DFT results

At the r²SCAN+rVV10 on rescaled r²SCAN geometries level, F trapped at a vacancy of N in Ta4N3 (I4/mmm) (the lowest of the inequivalent N sites, F next to 5 Ta and 4 N, including the vacancy's formation, F taken from F2 gas, removed N referred to the pure element) (remark: not checked against measurements) shows a solution energy (without zero-point energy) of 0.90 eV and a solution energy (with zero-point energy from r2SCAN) of 0.93 eV. According to PBEsol on r²SCAN geometries, interstitial Zn in Ta (Im-3m) (remark: not checked against measurements) has a solution energy (against bulk Zn) of 4.13 eV. At the r²SCAN level, Rh on Si's site in Mo3Si (Pm-3n) (rich limits set by the pure elements or spontaneous vacancies, ignoring other compounds) (remark: not checked against measurements) shows a solution energy (Mo-rich, Rh from bulk Rh) of 0.00 eV and a solution energy (Si-rich, Rh from bulk Rh) of 1.32 eV. At the r²SCAN level, He trapped at a vacancy of Al in Ti2AlC (P63/mmc) (He coordination: 3 Ti, includes vacancy creation, reference states: gaseous He, pure element for removed Al) (remark: not checked against measurements) shows a solution energy (without zero-point energy) of 3.70 eV and a solution energy (with zero-point energy) of 3.76 eV.